DFT results

r²SCAN+D3(BJ) run on CaSb2O4 (C2/m), sheet, 2 layers finished: ionization potential = 5.24 eV
N12 run on (001) B20 GaPd surface, 14.6 Å film finished: density of states within about 0.2 eV of the Fermi level = 0.280 states/eV per atom
AM05 run on orthorhombic Ca3La3Sn4 (Amm2), Y_{La} (site 1 of 2), 1 in 9 finished: density of states within about 0.4 eV of the Fermi level = 0.650 states/eV per atom
DFT-r2SCAN run on orthorhombic Ge6Ti2V (C222), v_{Ge}^× (next to 5 Ge, 4 Ti and 1 V), 36-atom cell finished: mean outward shift of the defect site's first shell of neighbours = -0.026 Å, largest shift of a host atom = 0.279 Å
DFT-PBEsol run on (11-20) trigonal AgBi2Pt surface (P-3m1), 8.9 Å film finished: density of states within about 0.2 eV of the Fermi level = 0.525 states/eV per atom
DFT-HSE06 run on monoclinic Cl2Cs2F4Ti (C2/m) finished: calculated band gap = 4.97 eV
r²SCAN+SOC run on (100) tetragonal MoW surface (P4/nmm), 11.1 Å film finished: surface energy = 3.29 J/m2
r²SCAN+rVV10 run on (10-10) hexagonal CuNb2Zn3 surface (P63/mmc), 13.0 Å film finished: surface energy = 2.23 J/m2
DFT-r2SCAN run on BaCaAsP (P3m1) finished: elastic Debye temperature = 279.1 K
DFT-PBEsol run on rhombohedral KNbO3 (R3m), Ni substituting for Nb, 25% Ni finished: lattice constant a = 5.558 Å, lattice constant c = 6.807 Å, mean distance from the doped site to its 6 nearest neighbours = 1.935 Å, change in volume per atom = -5.483 %
HISS run on cubic W (Pm-3n), Cr_{W} (12-fold site), 1 in 32 finished: density of states within about 0.4 eV of the Fermi level = 0.235 states/eV per atom
DFT-r2SCAN run on Ti3Ag3S8 (R-3m), neutral Ag vacancy (6-fold site), 28-atom cell finished: density of states within about 0.4 eV of the Fermi level = 0.244 states/eV per atom